Simulation summary

crystal, symmetry, case, functional, remark, result
elemental silicon, Fd3̄m, "interstitial V at the 90° Shockley partial, Burgers vector 1/6⟨112⟩, line along ⟨110⟩, glide plane (111), core structure: glide set, with the double-period reconstruction, one defect per 15.4 Å of line", dielectric-dependent r2SCAN hybrid on r2SCAN geometries, the same calculation in r2SCAN missed its lab check, "dislocation binding energy of the defect with charge +1, positive if attractive 0.41 eV"
ZB gallium monoarsenide, -, "Si_As–Cu_Ga pair, in its lowest form at each charge", DD-r2SCAN, -, "relaxation volume ΔV_rel of the -1 charge state, Fermi energy at the valence band edge -7.0 Å3; ΔV_rel (q = -1, EF = EC) -25.3 Å3; strain derivative of the defect formation energy, dE_f/dε, for biaxial tension in the (001) plane, q = -1, EF at the VBM 38 meV/%; strain derivative of the defect formation energy for uniaxial stress along [110] (tensile strain positive), charge state -1, EF at the VBM, minimum over defect orientations -27 meV/%; maximum strain derivative of the defect formation energy over orientations, uniaxial tension along [110], charge state -1, Fermi level at the VBM 64 meV/%"
intermediate of the gas-phase ligand exchange PtH(CH3)2Cp + AlH3 → PtH2(CH3)Cp + AlH2(CH3), -, "singlet, with both the old and the new bonds", ωB97X-D3(BJ), -, entropy change from the isolated reactants at 298 K and 1 bar -156.5 J/(mol K); length of the additional Pt-Al bond between the two reactants 2.50 Å; order of the additional platinum-aluminum bond between the two reacting species from Mayer analysis 0.45; length of the additional H-Al bond between the two reactants 1.98 Å; order of the additional hydrogen-aluminum bond between the two reacting species from Mayer analysis 0.15; overall charge on the first reactant's atoms by Hirshfeld (stockholder) partitioning 0.10 e
beta-gallium sesquioxide, -, "Liᵢ–Al_Ga pair, charge +1, on the Ga site with 6 O at 1.94 to 2.07 Å, atom: O with 1 Li at 1.76 Å, 2 Ga at 1.90 to 2.00 Å and 1 Al at 1.92 Å, 1.8 Å from the defect", r2SCAN ΔSCF, such values missed their lab check, O 1s XPS chemical shift vs. the equivalent site in the defect-free crystal 0.68 eV; ΔEB(O 1s) relative to the perfect-crystal O site average 0.46 eV; initial-state contribution to the O 1s core-level shift relative to the same site in the perfect crystal 0.45 eV; ΔEB(O 1s) due to final-state effects (vs. the same site in the pristine host) 0.23 eV
decomposition step of surface-bound cyclic CCHCHCHCHCH to cyclic CCCHCHCHCH plus adsorbed H on Si/Ti-terminated Ti₅Si₃(0001), -, -, RPBE//rev-vdW-DF2, the program warned about an electronic state, activation energy from the adsorbed reactant 0.70 eV
one N atom on free-standing graphene with a trivacancy, -, where it lands, r2SCAN+rVV10, bonds of the sheet break open, separation from the middle plane of the host sheet 0.00 Å; q_Bader(N) -1.28 e; magnetic moment in the PAW sphere of N 0.12 Bohr magnetons; minimum interatomic distance d_min between guest nitrogen and the sheet's carbon 1.33 Å; maximum atomic displacement in the sheet 0.28 Å; net spin magnetisation 1 Bohr magnetons
gas-phase abstraction Rh(EtCp)(cod) + OH → Rh(cyclo[C(CHCH3)CHCHCHCH])(cod) + H2O, -, "cod: 1,5-cyclooctadiene", transition-state theory with Eckart tunneling on r2SCAN-D4//ωB97X-D3(BJ), "not checked against measurements; overstated, as the saddle lies below the reactants", decadic logarithm of the reaction rate constant in cm³ per molecule per second at 100 °C in the high-pressure limit -9.3; decadic logarithm of the reaction rate constant in cm³ per molecule per second at 200 °C in the high-pressure limit -9.2; decadic logarithm of the reaction rate constant in cm³ per molecule per second at 300 °C in the high-pressure limit -9.2; decadic logarithm of the reaction rate constant in cm³ per molecule per second at 400 °C in the high-pressure limit -9.2
the reaction Si2Cl6* → 2 SiCl3* on Si-terminated tetragonal MoSi2(112) precovered with 1.8 C6H6 per nm², -, 1.65 nm² cell, r2SCAN+rVV10//rev-vdW-DF2, "the same calculation in rev-vdW-DF2 missed its lab check on clean surfaces' barriers; the clean surface's value is doubtful; only an estimate, as no saddle converged; the clean surface's cell may differ in width; further bonds break past the saddle", "transition-state energy relative to that on the clean surface, both referenced to the gas phase 0.53 eV"
polar orthorhombic HfO₂ (space group 29) with cation-site Pr at 6.25% and compensating O vacancies on 1.56% of the O sublattice, -, "stress-free, one quasi-random Hf30Pr2O63 cell, uniform polarization reversal through the tetragonal structure", r2SCAN+rVV10, not checked against measurements; the tetragonal structure is distorted, "ferroelectric switching energy barrier 61.7 meV per formula unit; ΔE between final and initial polarization states, E_final − E_initial, with dopants kept on their original sites 39.8 meV per formula unit; ½ΔP on switching, c-axis component 48.4 μC/cm²"
"(Mg, Ta)-codoped t-Hf₀.₅Zr₀.₅O₂ (P42/nmc) with dopants on 3.12% and 6.25% of cation sites, respectively", -, "stress-free, one quasi-random Zr15Hf14Ta2MgO64 cell", r2SCAN, not checked against measurements, smallest pseudocubic lattice constant 5.067 Å; bpc (apc ≤ bpc ≤ cpc) 5.071 Å; largest pseudocubic lattice parameter 5.222 Å
"a single Ge adatom on Ru(0001), with a full layer of H in fcc hollows", -, -, transition-state theory on rev-vdW-DF2, "the same calculation in r2SCAN+rVV10 missed its lab check on barriers; the prefactor is assumed, and may be tenfold off", jump rate per path along the easiest diffusion direction at 25 °C 0.011 s⁻¹; jump rate per path along the easiest diffusion direction at 100 °C 13 s⁻¹; jump rate per path along the easiest diffusion direction at 250 °C 43000 s⁻¹; jump rate per path along the easiest diffusion direction at 400 °C 4.2e+06 s⁻¹
monoclinic ZrO2, P21/c, "N on O's site next to interstitial F, charge -1, spin 1/2, on the O site with 3 Zr at a mean 2.09 Å, about C1 symmetry, nucleus: Zr with 7 O at 2.05 to 2.29 Å, 4.4 Å from the atom with the most spin", HSE06, this charge is never the stable one; the isotropic part lacks core polarization, anisotropic component (A∥ − A_iso)/2 of the ⁹¹Zr hyperfine tensor -1.20 MHz
Ni(C₂H₅)Cl on Al-terminated NiAl(100), -, -, optB88-vdW//rev-vdW-DF2, the same calculation in rev-vdW-DF2 missed its lab check, "ΔEf [Ni(s), CH₄(g), HCl(g), H₂(g) reference] -1.78 eV"
carbon, Fd3̄m, "Rh_C center, net spin 0 μB at charge +1 and 1 μB at charge 0", DD-r2SCAN, such values missed their lab check, "vertical PL energy, conduction band electron captured by the defect at q = +1 2.26 eV; vertical excitation energy from the defect level to the CBM, initial charge state 0 2.92 eV; vertical PL energy, valence band hole captured by the defect at q = 0 2.67 eV; vertical valence-band-to-defect transition energy, initial charge +1 3.32 eV"
wolfram, Im3̄m, "randomly placed Nb atoms on W sites, 6.0 per 100 lattice sites", r2SCAN on PBEsol geometries, -, approx. W share of PDOS(EF) 94 %; approx. Nb share of PDOS(EF) 6 %
added Ir atom in a-SrTiO₃, -, "charge 0, mean over cells' lowest sites", PBEsol on r2SCAN geometries, not checked against measurements; a learned potential made the glass, E_sol vs. bulk Ir 3.56 eV; solution energy (atomic Ir reference) -4.82 eV
gas-phase ligand-exchange reaction IrCl(CO)₃ + Al(C₂H₅)₃ → Ir(C₂H₅)(CO)₃ + Al(C₂H₅)₂Cl, -, -, r2SCAN-D4//ωB97X-D3(BJ), not checked against measurements, reaction enthalpy ΔHr (298 K) -66.1 kJ mol⁻¹
bare monoclinic-phase HfO₂ (1̄11) substrate, -, "S atom (bonded to H and C, and to Hf of the surface; donating an H bond to O) of intact adsorbed BuSH, coverage 0.76 per nm²", PBEsol ΔSCF on r2SCAN+rVV10 geometries, "its lab check passed, but had no case like this", "S 2p3/2 BE (vs. E_vac of the adsorbate-free surface, one-point calibration to experiment) 168.41 eV"
amorphous Ga-Zn oxide (Ga:Zn = 1:2), -, "mean spectrum of 8 random O atoms, defect-free, quenched sample 1, 1 eV broadening, energy scale calibrated to ZnO's measured peak", r2SCAN with half a core hole, not checked against measurements; a learned potential made the glass, σ_abs at the only O K-edge peak 1.06 Mb
TaCl5 adsorbed on Al-terminated Al3Ta(110) precovered with 17.2 H per nm², -, 1.4 nm² cell, rev-vdW-DF2, this method missed its lab check on clean surfaces; the surface itself rearranges; it may split as it lands; the search may have missed a lower arrangement of the layer; may include a further rebuilding of the surface; it binds differently on the clean surface, "E_ads − E_ads(clean surface), positive if weaker 0.72 eV"
an extra Mo atom in amorphous TaC, -, "relaxed from the largest voids, mean over sites", RPBE on r2SCAN geometries, "the same calculation in r2SCAN missed its lab check; a learned potential made the glass; a lower path may be missing; an estimate, as the glass settled further at some sites; the glass settled further at some sites; single hops understate the barrier to diffusion", "E_sol at the saddle point of the easiest hop, referenced to bulk Mo 1.54 eV"
near-interfacial O_i defect in an a-Al₂O₃/a-InGaZn₄O₇ stack, -, "4.4 Å into the amorphous Al2O3 from interface 1, bonded to 3 Al at charge +2, bonded to 4 Al at charge -2", TASK, one site in one model; shallow levels aren't counted; the defect moves or rebonds away from this site, equilibrium charge state for EF = E_VBM of a-InGaZn₄O₇ 0.00 e; charge state of lowest formation energy at the conduction band minimum of amorphous InGaZn₄O₇ -2 e
8-formula-unit CaTiO₃ perovskite supercell with 1 Na substituted for Ca and 1 Ta for Ti, -, "one quasi-random cell, stress-free, space group P1, pseudocubic axes a ≤ b ≤ c", PBEsol on r2SCAN+rVV10 geometries, not checked against measurements, average oxygen Born charge along a -3.08 e; site-averaged b-axis Born effective charge of oxygen -3.06 e; mean O Born charge Z* parallel to the c axis -3.02 e
"hydroxylated hexagonal La2O3(0001), with 10.0 OH per nm²", -, "band of the bend of OH bonded to three La (mixed with the bend of OH bonded to Hf and two La; the 2nd highest in wavenumber of 3 such; 2 modes per cell) at the reacting site after the step O-H* + HfCl4 → O-HfCl3* + HCl, 1.2 nm² cell", PBEsol, such values missed their lab check in r2SCAN+rVV10; one of several forms of this termination; the product may have lower forms, mean harmonic wavenumber weighted by IR intensity 652 cm⁻¹